Simulation summary

V2TiGaN2 (P63/mmc), compare: mixture by LDA → theoretical band gap in LDA 0.00 eV
Cu2PaSi2 (I4/mmm), compare: elements by LDA → theoretical band gap in LDA 0.00 eV
Zr14CsS12 (Cmmm), compare: mixture by LDA → theoretical band gap in LDA 0.00 eV